With SCAN+rVV10, we obtain for a neutral Sc vacancy (next to 2 Pt) in In4 Ir1 Pt1 Sc2 (space group Amm2) (supercell size: 24 atoms) a density of states within about 0.4 eV of the Fermi level of 0.455 states/eV per atom.

Calculations on a neutral Ag vacancy in L11 PdAg (space group R-3m) (32-atom cell) with HISS yield a density of states within about 0.4 eV of the Fermi level of 0.316 states/eV per atom.

With EV93, we obtain for a neutral Sr vacancy in Cu1 Mn1 Se3 Sr1 (space group P21/m) (supercell size: 24 atoms) a density of states within about 0.4 eV of the Fermi level of 0.458 states/eV per atom, a spin polarisation near the Fermi level of 72.52 %, a net spin moment of the cell of 14.15 μB and a largest spin moment on one atom of 3.872 μB.

With HSEsol, we obtain for Ca1 Cu4 P2 (space group R-3m) a density of states within about 0.4 eV of the Fermi level of 0.114 states/eV per atom.

With HISS, we obtain for Mg on the In site (9-fold site) in Ag1 In1 Ni2 (space group P-6m2) (1 in every 9 substituted) a density of states within about 0.4 eV of the Fermi level of 0.393 states/eV per atom.

Calculations on Zn on the Co site in Co3 Fe1 Mg2 (space group R-3m) (1 in every 12 substituted) with HISS (remark: doubtful: the result may owe much to the strain of another method's geometry) yield a density of states within about 0.4 eV of the Fermi level of 0.248 states/eV per atom, a spin polarisation near the Fermi level of 0.84 %, a net spin moment of the cell of 30.37 μB and a largest spin moment on one atom of 3.103 μB.

With BEEF-vdW, we obtain for Ru2CoNi3Al6 (space group P4mm) a density of states within about 0.4 eV of the Fermi level of 0.440 states/eV per atom.

Calculations on Ta on the Nb site (site 1 of 2) in Nb1 Se2 (space group P63/mmc) (1 in every 12 substituted) with rev-vdW-DF2 yield a density of states within about 0.4 eV of the Fermi level of 0.644 states/eV per atom.

With HISS, we obtain for Zn on the Pt site in Al3 Pt2 (space group P-3m1) (1 in every 18 substituted) a density of states within about 0.4 eV of the Fermi level of 0.136 states/eV per atom.

With hybrid DFT (HSE06), we obtain for a neutral Ni vacancy in Co1 Ni1 Zr4 (space group I422) (supercell size: 24 atoms) a density of states within about 0.4 eV of the Fermi level of 0.903 states/eV per atom.

With BEEF-vdW, we obtain for Ag1 Pd3 Ti2 (space group P4/mmm) a density of states within about 0.4 eV of the Fermi level of 0.999 states/eV per atom.

With DFT (PBEsol), we obtain for a neutral Pt vacancy (site 4 of 4) in Mn3 Pt5 (space group P2/m) (supercell size: 32 atoms) a density of states within about 0.4 eV of the Fermi level of 0.672 states/eV per atom, a spin polarisation near the Fermi level of -1.27 %, a net spin moment of the cell of 0.214 μB and a largest spin moment on one atom of 3.682 μB.

Calculations on neutral Ag on the Sn site in Ag2 Bi1 Sn1 Te4 (space group P2/m) (supercell size: 32 atoms) with r2SCAN+SOC yield a density of states within about 0.4 eV of the Fermi level of 0.367 states/eV per atom.

With TM, we obtain for B substituting for C in Ti3PtC2 (space group P63/mmc) (1 in 16) a density of states within about 0.4 eV of the Fermi level of 0.544 states/eV per atom.

Calculations on Bi1 La1 Y1 (space group P4/nmm) with vdW-DF3-opt1 yield a density of states within about 0.4 eV of the Fermi level of 1.119 states/eV per atom.

With r2SCAN+rVV10, we obtain for a neutral Ti vacancy in Al1 Cu1 Ti1 (space group P-6m2) (supercell size: 36 atoms) a density of states within about 0.4 eV of the Fermi level of 0.710 states/eV per atom.

With HISS+SOC, we obtain for Rh substituting for Ni in Ni3Si (space group Pm-3m) (1 in 24) a density of states within about 0.4 eV of the Fermi level of 0.421 states/eV per atom.

With hybrid DFT (HSE06), we obtain for a neutral Sc vacancy in Al3 Pd2 Sc3 Si1 (space group P31m) (supercell size: 54 atoms) a density of states within about 0.4 eV of the Fermi level of 0.313 states/eV per atom.

Calculations on a neutral Ge vacancy (site 4 of 4) in Sn3Ge7 (space group I-4m2) (30-atom cell) with DFT (PBEsol) yield a density of states within about 0.4 eV of the Fermi level of 0.226 states/eV per atom.

Calculations on B2 C1 Pt2 Y1 (space group I4/mmm) with DFT (PBEsol) yield a density of states within about 0.4 eV of the Fermi level of 0.323 states/eV per atom, a shear modulus (Hill average) of 88.59 GPa, a Young's modulus (Hill average) of 234.6 GPa, an elastic constant C11 of 328.0 GPa, an elastic constant C12 of 191.5 GPa and an elastic constant C13 of 144.1 GPa.

With DFT (PBEsol), we obtain for a neutral P-on-Co antisite in MnCoP6 (space group C2/m) (32-atom cell) a density of states within about 0.4 eV of the Fermi level of 0.432 states/eV per atom, a spin polarisation near the Fermi level of -59.11 %, a net spin moment of the cell of 5.424 μB and a largest spin moment on one atom of 1.462 μB.

With DFT (LDA), we obtain for a neutral Mg interstitial in Al3 Cu1 Ge2 Mg3 (space group P31m) (supercell size: 27 atoms) a density of states within about 0.4 eV of the Fermi level of 0.266 states/eV per atom.

Calculations on Cl on the Te site (site 3 of 3) in Pt2 Se3 Te3 Ti1 (space group P3m1) (1 in every 12 substituted) with r2SCAN+rVV10 (remark: doubtful: the cells may be in different spin or electronic states, so their differences needn't come from the stated change) yield a density of states within about 0.4 eV of the Fermi level of 0.364 states/eV per atom, a spin polarisation near the Fermi level of 31.26 %, a net spin moment of the cell of 1.418 μB and a largest spin moment on one atom of 0.544 μB.

With LAK, we obtain for a neutral Pt vacancy (next to 10 Pt and 2 W) in WPt5 (space group R32) (24-atom cell) a density of states within about 0.4 eV of the Fermi level of 0.774 states/eV per atom.